Within LAK, WMo₂CrN₄ in P3̄m1 is found to have a density of states within about 0.4 eV of the Fermi level of 0.429 states/eV per atom.

Ti₄InC₂Sb in P6̄m2 was studied in PBE, where its lattice constant a equals 3.188 Å, its lattice constant c equals 13.77 Å, its density equals 6.192 g/cm³, its mean distance to the nearest neighbour equals 2.351 Å and its shortest distance between two atoms equals 2.138 Å.

A (001)-oriented surface of orthorhombic BaI₂ (21.1 Å film) was studied in PBE+D3, where its electron affinity equals 1.8 eV.

MoW₂Sn₆ in C222 was studied in PBE, where its transverse speed of sound in a polycrystal equals 2.506 km/s and its elastic Debye temperature equals 306.4 K.

Calcium incorporated on the strontium sublattice in Sr₂ZrTiO₆ in I4/m (1 in 6) was studied in PBEsol0, where its calculated widest gap near the Fermi level equals 4.902 eV and its calculated gap between filled and empty levels equals 4.902 eV.

A neutral silicon vacancy (site 9 of 10) in GeCSi₁₀ in P1 (36-atom cell) was studied in HSE03, where its calculated gap between filled and empty levels equals 0.118 eV.

Neutral tellurium on the cadmium site in PbCdTe₂ in R3̄m (28-atom cell, from the pure elements) was studied in PBEsol (remark: doubtful: it includes the strain energy of another functional's geometry), where its defect formation energy equals 1.4 eV.

A neutral antimony vacancy (next to 3 Se and 3 Te) in GeSb₂Se₂Te₂ in R3m (28-atom cell, from the pure elements) was studied in optB88-vdW (remark: doubtful: it includes the strain energy of another functional's geometry), where its defect formation energy equals 1.0 eV.

Within HSE03, neutral sulfur on the germanium site in a sheet of GeS (32-atom cell) is found to have a calculated widest gap near the Fermi level of 2.033 eV and a calculated gap between filled and empty levels of 2.033 eV.

Within r2SCAN, mercury incorporated on the gallium sublattice in Li₂IrGa in F4̄3m (1 in 8) is found to have a lattice constant a of 5.980 Å, a mean distance from the doped site to its 8 nearest neighbours of 2.681 Å and a change in volume per atom of 2.357 %.

The (10-10) surface of TaW2 in P-3m1 (7.9 Å film) was studied in r2SCAN, where its work function equals 4.3 eV.

Within PBE, scandium incorporated on the niobium sublattice (3-fold site) in Ti₃Nb₃Al₂C₄ in P3̄m1 (16.7% Sc) is found to have a lattice constant a of 3.116 Å, a lattice constant c of 19.02 Å, a mean distance from the doped site to its 3 nearest neighbours of 2.206 Å and a change in volume per atom of 1.320 %.

A (110)-oriented surface of chalcopyrite CdGeAs₂ (4.2 Å film) was studied in HSE06+D3(BJ), where its calculated band gap equals 1.5 eV. As measured, bulk CdGeAs2 (I-42d) has a band gap of 0.53 eV.

A (101̄0)-oriented surface of Cd₃In in R3̄m (4.8 Å film) was studied in MACE-MPA-0 (machine-learned potential), where its surface energy equals 0.4 J/m2.

A (110)-oriented surface of NbP in I4₁md (3.5 Å film) was studied in PBEsol, where its mean distance to the nearest neighbour equals 2.443 Å, its distance between the film's outermost nuclei equals 2.762 Å and its shortest distance between two atoms equals 2.422 Å.

Within PBE+D3, zinc incorporated on the lithium sublattice in LiB₄Ge in Pmmm (1 in 4) is found to have a density of states within about 0.4 eV of the Fermi level of 0.255 states/eV per atom.

Within LDA, a (110) film of GaCo (about 12 Å thick, with Hf for the outermost Ga) is found to have a work function of 4.4 eV.

Al3As2P in Cmc21 was studied in PBE+D3 (remark: doubtful), where its mean electron mass equals 0.32 m_e.

Aluminum incorporated on the silicon sublattice (next to 4 Si) in Si₃C in P4̄m2 (4.17% Al) was studied in GFN1-xTB (tight binding), where its density of states within about 0.4 eV of the Fermi level equals 0.204 states/eV per atom.

A (112̄0)-oriented surface of Tl₂VCS in P6̄m2 (5.1 Å film) was studied in r2SCAN+rVV10 (remark: doubtful: it includes the strain energy of another functional's geometry), where its surface energy equals 0.7 J/m2.

A neutral gold vacancy in RbAuSe in Cmcm (under +1.5% of biaxial strain in the (001) plane, 24-atom cell) was studied in PBEsol (remark: doubtful: the moment doesn't fit the electron count, so bands are partly filled on this k-mesh), where its net spin moment of the cell equals 0.757 μB and its largest spin moment on one atom equals 0.081 μB.

As substituting for Se (site 3 of 3) in a sheet of In2Ga2Se3Te (8.33% As) was studied in PBE (remark: doubtful), where its net spin moment of the cell equals 0.500 μB and its largest spin moment on one atom equals 0.174 μB.

Within r2SCAN, Fe₂CoPt₂Mn₂Ni in C2/m is found to have a density of states within about 0.4 eV of the Fermi level of 0.658 states/eV per atom, a spin polarisation near the Fermi level of -54.34 % and a largest spin moment on one atom of 3.728 μB.

Within WC, La₄MnFeCo₂Si₄ in I4̄2m (remark: doubtful: it includes the strain energy of another functional's geometry) is found to have an energy of mixing from La2MnCoSi2 and La2FeCoSi2 in the P-4m2 structure of -1.259 meV/atom.